Computed values

As₂Te₃ (arsenic tritelluride), isolated sheet, uniaxial Δa/a_0 = +1.5% at fixed transverse dimensions, with a the shortest lattice vector by HSE06 hybrid DFT -> ionisation energy 5.08 eV
BiSbSeTe2, sheet by RPBE+D3 (remark: doubtful) -> ionisation energy 5.16 eV
H₂CdO₂, isolated sheet by r2SCAN meta-GGA -> ionisation energy 4.67 eV
GeO (germanium(II) oxide), isolated sheet, at the lattice parameters of NiO by DFT (PBEsol) -> ionisation energy 5.25 eV
BSb, sheet by LAK -> ionisation energy 4.41 eV
Mo₂W₂S₅Se₃, isolated sheet by revPBE (remark: doubtful) -> ionisation energy 5.32 eV
MoSe2, sheet, -0.5% biaxial strain in its plane by DFT (PBEsol) -> ionisation energy 5.33 eV
CoCl₂ (cobalt(II) chloride), isolated sheet by DFT (PBE) -> ionisation energy 6.27 eV
VOBr (vanadium(III) oxybromide), isolated sheet, isotropic in-plane strain of -0.75% by r2SCAN meta-GGA -> ionisation energy 5.51 eV
ZnPb2O3, sheet, on the lattice of ZnSn2O3 by DFT-LDA -> ionisation energy 4.14 eV
SnZnS₂, isolated sheet by HSE06 hybrid DFT (remark: doubtful) -> ionisation energy 6.56 eV
AsSbSeTe₂, isolated sheet by DFT (PBE) (remark: doubtful) -> ionisation energy 4.71 eV
BiSnSbSe₄, isolated sheet by r2SCAN meta-GGA (remark: doubtful) -> ionisation energy 5.67 eV
GeS, sheet, +3% biaxial strain in its plane by rSCAN (remark: doubtful: it relaxed to a cell whose proportions differ from the given one's by over 8%) -> ionisation energy 5.44 eV
BiSbSTe₂, isolated sheet by DFT (PBE) (remark: doubtful) -> ionisation energy 6.14 eV
Bi₂MnS₄, isolated sheet, isotropic in-plane strain of +1% by AM05 -> ionisation energy 5.46 eV
WReS2Se2, sheet by revPBE (remark: doubtful) -> ionisation energy 3.90 eV
Pt₂SnSSe₅, isolated sheet, in-plane uniaxial ε = +1%, ⊥ shortest lattice translation by DFT (PBE) (remark: doubtful) -> ionisation energy 5.57 eV
CrWO₆, isolated sheet, at the lattice parameters of WMoO₆ by r2SCAN+rVV10 (remark: doubtful) -> ionisation energy 9.27 eV
ZrSnSSe3, sheet by DFT (PBE) (remark: doubtful) -> ionisation energy 5.89 eV
SnS2, sheet, +4% uniaxial strain along a shortest lattice vector by PBEsol0 -> ionisation energy 7.79 eV
SnHfSeS₃, isolated sheet by r2SCAN meta-GGA -> ionisation energy 6.77 eV
Sn₃PbO₄, isolated sheet by r2SCAN meta-GGA (remark: doubtful) -> ionisation energy 4.97 eV
W2Se3S, sheet, -1% biaxial strain in its plane by DFT (PBE) -> ionisation energy 5.17 eV
PtSnS₂Se₂, isolated sheet by HSE06 hybrid DFT -> ionisation energy 6.01 eV
TiBr₂ (titanium dibromide), isolated sheet, uniaxially strained by -1.2% along a shortest lattice vector by PBEsol+SOC -> ionisation energy 4.43 eV
PtSnSe₄, isolated sheet, isotropic in-plane strain of +1.5% by optB88-vdW -> ionisation energy 5.79 eV
InBiSe₃, isolated sheet by DFT-LDA -> ionisation energy 5.98 eV
ordered SnS₁.₅Se₀.₅, isolated sheet by HSE06@PBE (remark: doubtful) -> ionisation energy 6.72 eV
SnSeS, isolated sheet, isotropic in-plane strain of +0.75% by r2SCAN+D3(BJ)-ATM -> ionisation energy 6.55 eV
ordered MoS₁.₅Se₀.₅, isolated sheet, isotropic in-plane strain of +2% by HSE06@PBE (remark: doubtful) -> ionisation energy 6.10 eV
GeSSe, isolated sheet by DFT (PBE) (remark: doubtful) -> ionisation energy 5.89 eV